DFT results

Te2V2O9 in Fdd2
functional: r2SCAN
calculated Eg sampled on the k-grid (possibly larger than the full-zone gap, set to 0 when less than 0.1 eV): 2.30 eV

Ba-Mg-Fe-Sn compound Ba2MgFe4Sn4 in Cmcm, No. 63
functional: PBE
calculated Eg sampled on the k-grid (possibly larger than the full-zone gap, set to 0 when less than 0.1 eV): 0.00 eV